Simulation summary

* monoclinic In₄Ga₄PSb₇ (space group Pm, No. 6), silicon substitutional on gallium (Si_Ga) (site 1 of 4), on 1 of 8 sublattice sites: PET-OMat-S (machine-learned potential) energy of substitution 1.00 eV
* CuBC4N4 (space group P-43m), Cl substituting for Cu, 1 in 4: HSE06 (remark: doubtful) energy of substitution 3.33 eV
* orthorhombic MgNiO₂ (space group Pmmm, No. 47), iron substitutional on nickel (Fe_Ni), on 1 of 8 sublattice sites: r²SCAN+rVV10 energy of substitution 0.07 eV
* triclinic P₂WO₈ (space group P1̄, No. 2), hydrogen substitutional on oxygen (H_O) (site 4 of 6), on 1 of 32 sublattice sites: optB88-vdW (remark: doubtful: it includes the strain energy of another functional's geometry) energy of substitution 4.79 eV
* orthorhombic Pb₃O₄ (space group Pbam, No. 55), palladium substitutional on lead (Pd_Pb) (site 1 of 2), on 1 of 12 sublattice sites: PET-OMat-S (machine-learned potential) energy of substitution 1.51 eV
* monoclinic CsTlIn₂I₄ (space group P2/m, No. 10), barium substitutional on cesium (Ba_Cs), on 1 of 4 sublattice sites: PBEsol energy of substitution -0.16 eV
* tetragonal Ni₃AgCu₂Sn₂ (space group P4̄m2, No. 115), zinc substitutional on silver (Zn_Ag), on 1 of 4 sublattice sites: SevenNet-l3i5 (machine-learned potential) energy of substitution -0.31 eV
* monoclinic Ba₂ZnAl₂ (space group C2/m, No. 12), mercury substitutional on zinc (Hg_Zn), on 1 of 7 sublattice sites: r2SCAN energy of substitution -0.32 eV
* tetragonal SrY₂F₈ (space group P4/mmm, No. 123), sulfur substitutional on fluorine (S_F), on 1 of 24 sublattice sites: SevenNet-l3i5+D3(BJ) (machine-learned potential) energy of substitution 5.75 eV
* orthorhombic CaZnIn (space group Pnma, No. 62), cadmium substitutional on indium (Cd_In), on 1 of 8 sublattice sites: r²SCAN+D3(BJ) energy of substitution 0.43 eV
* trigonal WVS₃Se (space group P3m1, No. 156), antimony substitutional on sulfur (Sb_S) (site 1 of 6), on 1 of 18 sublattice sites: BEEF-vdW energy of substitution 2.62 eV
* Sr2RuZnO6 (space group C2/m), K substituting for Sr, 1 in 8: PBEsol (remark: doubtful: two programs disagree under PBEsol) energy of substitution 3.77 eV
* fergusonite YNbO₄ (space group C2/c, No. 15), bromine substitutional on oxygen (Br_O) (4-fold site), on 1 of 16 sublattice sites: WC (remark: doubtful: it includes the strain energy of another functional's geometry) energy of substitution 5.48 eV
* rhombohedral SrIrZn₂ (space group R3m, No. 160), manganese substitutional on iridium (Mn_Ir), on 1 of 8 sublattice sites: HSE06 energy of substitution 1.22 eV
* orthorhombic WMo₃CrC₅ (space group Amm2, No. 38), cobalt substitutional on chromium (Co_Cr), on 1 of 5 sublattice sites: HSE06 energy of substitution 1.61 eV
* rhombohedral Sr₃GeN₃ (space group R3̄, No. 148), tin substitutional on germanium (Sn_Ge), on 1 of 6 sublattice sites: PBEsol energy of substitution 0.83 eV
* tetragonal Ti₂C (space group I4₁/amd, No. 141), gold substitutional on titanium (Au_Ti), on 1 of 16 sublattice sites: rev-vdW-DF2 (remark: doubtful: it includes the strain energy of another functional's geometry) energy of substitution 2.50 eV
* CuHgSeBr (space group Pmma), Al substituting for Hg (site 2 of 2), 1 in 8: PET-OMat-S+D3(BJ) (machine-learned potential) energy of substitution -0.67 eV
* monoclinic CaV₂O₅ (space group P2₁/m, No. 11), silver substitutional on vanadium (Ag_V), on 1 of 8 sublattice sites: r2SCAN energy of substitution 6.62 eV
* Cu2HgGeSSe3 (space group Cm), Pt substituting for Cu, 1 in 8: r²SCAN+rVV10 (remark: doubtful: it includes the strain energy of another functional's geometry) energy of substitution 1.51 eV
* rhombohedral Ti₃NbN (space group R3̄m, No. 166), vanadium substitutional on niobium, on 1 of 7 sublattice sites: r2SCAN energy of substitution 0.18 eV
* cubic Cs₂NaWF₆ (space group Fm3̄m, No. 225), barium substitutional on cesium (Ba_Cs), on 1 of 6 sublattice sites: PBEsol energy of substitution -0.41 eV
* triclinic HgZn₆Te₇ (space group P1, No. 1), iodine substitutional on tellurium (I_Te) (site 1 of 7), on 1 of 14 sublattice sites: PET-MAD-S 1.6 (machine-learned potential) energy of substitution 0.10 eV
* trigonal BaCa₂MgSi₂O₈ (space group P3̄, No. 147), sodium substitutional on calcium (Na_Ca), on 1 of 6 sublattice sites: r2SCAN energy of substitution 5.06 eV